Computed values

## intermetallic ThAg2(11-20) surface in P6/mmm
DFT (PBE) results
surface energy σ: 1.22 J m⁻²

## platinum iridium chloride PtIrCl8 in C222, (110) facet
r²SCAN+rVV10 results
remark: may be polar
surface energy σ: 0.36 J m⁻²

## lutetium iridium silicide LuIrSi in Pnma, (100) facet
r2SCAN meta-GGA results
surface energy σ: 2.05 J m⁻²

## intermetallic La4Pb(101) surface in I4/m
r²SCAN+rVV10 results
surface energy σ: 1.00 J m⁻²

## Li2BaGe in Pmmn, (010) surface
DFT (PBE) results
surface energy σ: 0.53 J m⁻²

## intermetallic YHf2W6(0001) surface in P-3m1, differently terminated
DFT (PBE) results
surface energy σ: 2.18 J m⁻²

## intermetallic Ba2IrGa(210) surface in Pnma
r2SCAN meta-GGA results
remark: perhaps lowered by a distortion
surface energy σ: 0.44 J m⁻²

## zirconium tin selenide ZrSnSe3 in Pnma, (102) facet
r²SCAN+rVV10 results
surface energy σ: 0.27 J m⁻²

## NaTa3N5 in Cmcm, (110) surface
DFT (PBE) results
surface energy σ: 0.96 J m⁻²

## GePbTe2(10-14) surface in R3m
r²SCAN+rVV10 results
surface energy σ: 0.34 J m⁻²

## intermetallic CaLuAg2(331) surface in Fm-3m
r2SCAN meta-GGA results
surface energy σ: 0.91 J m⁻²

## α-MoSi2(103) surface
DFT (PBE) results
surface energy σ: 2.25 J m⁻²

## Heusler Cu2ZrAl in Fm-3m, (331) surface
r2SCAN meta-GGA results
surface energy σ: 1.95 J m⁻²

## intermetallic Pd2ZrAl(10-12) surface in P6_3/mmc
r2SCAN meta-GGA results
surface energy σ: 1.77 J m⁻²

## intermetallic Zr2Ir(110) surface in I4/mcm
DFT (PBE) results
surface energy σ: 1.80 J m⁻²

## intermetallic Er2Pt(311) surface in Fm-3m
r2SCAN meta-GGA results
surface energy σ: 1.19 J m⁻²

## cesium palladium telluride CsPd3Te2 in R-3m, (0001) facet, differently terminated
r²SCAN+rVV10 results
surface energy σ: 0.43 J m⁻²

## palladium phosphide Pd9P in Cm, (110) facet
r2SCAN meta-GGA results
surface energy σ: 1.57 J m⁻²

## intermetallic Lu2OsIr(311) surface in Fm-3m
r2SCAN meta-GGA results
surface energy σ: 1.91 J m⁻²

## intermetallic Hf3Mo(311) surface in Fm-3m
r²SCAN+rVV10 results
surface energy σ: 1.85 J m⁻²

## B2 RuSi(211) surface
r2SCAN meta-GGA results
surface energy σ: 1.99 J m⁻²

## intermetallic LiY2Ru(001) surface in P4/mmm
r²SCAN+rVV10 results
surface energy σ: 0.62 J m⁻²

## zirconium mercury bismuth nitride Zr2HgBiN in P3m1, (0001) facet
r2SCAN meta-GGA results
surface energy σ: 0.13 J m⁻²

## AsBa2Pt2Si(100) surface in P2_1
r2SCAN meta-GGA results
surface energy σ: 0.72 J m⁻²